r2SCAN+rVV10 predicts that a surface Si atom (bonded to 3 Si, and to Al of the adsorbate; level with the adsorbate-free surface's top heavy atom) beside the adsorbed product of the step Si-H* + AlMe2(OiPr) → Si-AlMe(OiPr)* + CH4 on H–Si(100)(2×1) with one Si–H bond per dimer atom (coverage 0.85 per nm²) (remark: the product may have lower forms) has a smallest bonded Si–Si distance of 2.36 Å, a length of the longest silicon–silicon bond of 2.42 Å and a distance from surface Si to the bonded Al atom of the adsorbate of 2.45 Å.